First-principles data

## tetragonal La2Ni2Ag [No. 127]
r²SCAN results
absorption cross section per unit volume of a small sphere in water from 400 to 700 nm: 19 μm²/μm³
absorption cross section per unit volume of a small sphere in water from 700 to 1350 nm: 4.8 μm²/μm³

## SrAuSn [P-6m2]
r²SCAN results
absorption cross section per unit volume of a small sphere in water from 400 to 700 nm: 24 μm²/μm³
absorption cross section per unit volume of a small sphere in water from 700 to 1350 nm: 6.6 μm²/μm³

## orthorhombic ZrTi4In [No. 65]
r²SCAN results
absorption cross section per unit volume of a small sphere in water from 400 to 700 nm: 14 μm²/μm³
absorption cross section per unit volume of a small sphere in water from 700 to 1350 nm: 4.0 μm²/μm³

## BaZn2 [Imma]
r²SCAN results
absorption cross section per unit volume of a small sphere in water from 400 to 700 nm: 17 μm²/μm³
absorption cross section per unit volume of a small sphere in water from 700 to 1350 nm: 7.0 μm²/μm³

## tetragonal RhGaAl [No. 107]
r²SCAN results
absorption cross section per unit volume of a small sphere in water from 400 to 700 nm: 8.7 μm²/μm³
absorption cross section per unit volume of a small sphere in water from 700 to 1350 nm: 6.6 μm²/μm³

## cubic Cs3Cd4F12 [No. 229]
r²SCAN results
absorption cross section per unit volume of a small sphere in water from 400 to 700 nm: 0.29 μm²/μm³
absorption cross section per unit volume of a small sphere in water from 700 to 1350 nm: 4.9 μm²/μm³

## orthorhombic MoAlSi [No. 43]
r²SCAN results
absorption cross section per unit volume of a small sphere in water from 400 to 700 nm: 9.4 μm²/μm³
absorption cross section per unit volume of a small sphere in water from 700 to 1350 nm: 2.2 μm²/μm³

## Y3Ir2Sn3 [Cmcm]
r²SCAN results
absorption cross section per unit volume of a small sphere in water from 400 to 700 nm: 16 μm²/μm³
absorption cross section per unit volume of a small sphere in water from 700 to 1350 nm: 7.1 μm²/μm³